According to RPBE on rescaled PBEsol geometries, an unsupported 0.64-nm-thick nanosheet with (101̄0) faces, made of hexagonal Co [P6₃/mmc] (6 atomic layers, both faces Co-terminated and cut 0.71 Å above the next layer) has a Fermi-level DOS per atom of 0.923 states/(eV atom).
At the DFT-r2SCAN level, an unsupported 1.27-nm-thick nanosheet with (101̄0) faces, made of hexagonal TaN (tantalum nitride) [P6̄m2] (10 atomic layers, unlike faces with the top one Ta-terminated) (remark: a slightly lower magnetic state may exist) shows a Fermi-level DOS per atom of 0.340 states/(eV atom).
At the LDA on PBEsol geometries level, random vacancies on the N sublattice of tetragonal Mo₂N (molybdenum nitride) [I4₁/amd] (6.2 per 100 lattice sites, or 19% of the N sites) (remark: the perfect host distorts too; even the perfect host changes shape in PBEsol, so it may not keep this structure) shows a Fermi-level DOS per atom of 0.56 states/(eV atom).
At the PBEsol on rescaled r²SCAN geometries level, a free-standing 0.42 nm thick (110) film of RuAl [Pm-3m] (2 atomic layers) shows a Fermi-level DOS per atom of 0.923 states/(eV atom).
According to DFT-r2SCAN, an isolated [100] wire in vacuum, 0.78 nm in diameter, of cubic CoSi (cobalt silicide) [P2₁3] (20 atoms per repeat, as Co10Si10) (remark: magnetic here, unlike the bulk, perhaps spuriously; functionals differ widely on its moments) has a Fermi-level DOS per atom of 0.315 states/(eV atom).
At the RPBE on rescaled r²SCAN geometries level, an unsupported 3.05-nm-thick nanosheet with (110) faces, made of cubic Nb [Im3̄m] (13 atomic layers) shows a Fermi-level DOS per atom of 1.51 states/(eV atom).
According to PBEsol on rescaled r²SCAN geometries, an unsupported 1.24-nm-thick nanosheet with (111) faces, made of cubic NiSi₂ (nickel silicide) [Fm3̄m] (12 atomic layers, both faces Si-terminated and cut 0.78 Å above the next Ni layer, with 8 H atoms/nm² adsorbed in an ordered layer on the top face) has a Fermi-level DOS normalized per conductor atom of 0.297 states/(eV atom).
According to DFT-r2SCAN, an isolated [100] wire in vacuum, 0.6 nm in diameter, of cubic CoSi₂ (cobalt silicide) [Fm3̄m] (12 atoms per repeat, as Co4Si8) (remark: partly reconstructed from the ideal cut; magnetic here, unlike the bulk, perhaps spuriously) has an electronic DOS per atom at the Fermi energy (smearing applied, Fermi energy in the bandgap) of 0.0837 states/(eV atom).
At the DFT-PBEsol level, randomly placed Al vacancies in CuAl2 [I4/mcm] (11.9 per 100 lattice sites, or 18% of the Al sites) (remark: the lattice partly rebuilt itself on relaxing; a cell changed shape, which a film might not allow) shows a Fermi-level DOS per atom of 0.31 states/(eV atom).
According to PBEsol on rescaled r²SCAN geometries, an isolated [100] wire in vacuum, 0.61 nm in diameter, of cubic Cu [Fm3̄m] (9 atoms per repeat) has a Fermi-level DOS per atom of 0.631 states/(eV atom).
According to PBEsol on rescaled r²SCAN geometries, an isolated [100] wire in vacuum, 0.98 nm in diameter, of tetragonal TaP (tantalum phosphide) [I4₁md] (16 atoms per repeat, as Ta8P8) has a Fermi-level DOS per atom of 0.436 states/(eV atom).
At the DFT-PBEsol level, random vacancies on the Al sublattice of tetragonal Al-Ti compound Al₃Ti [I4/mmm] (D022 structure, 6.2 per 100 lattice sites, or 8% of the Al sites) shows a Fermi-level DOS per atom of 0.62 states/(eV atom).
At the RPBE on rescaled PBEsol geometries level, an unsupported 0.41-nm-thick nanosheet with (111) faces, made of cubic Co-Al compound CoAl [Pm3̄m] (5 atomic layers, both faces Al-terminated) shows a Fermi-level DOS per atom of 1.83 states/(eV atom).
According to RPBE on rescaled r²SCAN geometries, a free-standing 1.22 nm diameter [0001] nanowire of Ru [P63/mmc] (37 atoms per repeat) (remark: functionals differ widely on its moments) has a Fermi-level DOS per atom of 1.47 states/(eV atom).
At the LDA on PBEsol geometries level, random substitution of aluminum by niobium in tetragonal Al-Nb compound Al₃Nb [I4/mmm] (D022 structure, 12.0 per 100 lattice sites, or 16% of the Al sites) shows a Fermi-level DOS per atom of 0.42 states/(eV atom).
At the DFT-r2SCAN level, a free-standing 1.86 nm thick (100) film of NiAl [Pm-3m] (13 atomic layers, both faces Al-terminated) shows a Fermi-level DOS per atom of 0.450 states/(eV atom).